DFT results

crystal & space group & method & heat of formation [eV atom⁻¹] \\
\hline
Sr4In2N & I41/amd & r2SCAN+rVV10 & -0.67 \\
ScNbRhH2 & P4/nmm & r²SCAN & -0.56 \\
RbGaSe2 & C2/m & r²SCAN & -1.10 \\
C2Se2Cl4 & C2/m & r2SCAN+D4 & 0.13 \\
NaScTi2O6 & P21/m & r²SCAN & -3.26 \\
RbTlSb2Te4 & C2 & r2SCAN+rVV10 & -0.37 \\
Y2CoRuI & P63mc & r2SCAN+rVV10 & -0.64 \\
Ca2TiSi3O10 & P-1 & r²SCAN & -3.23 \\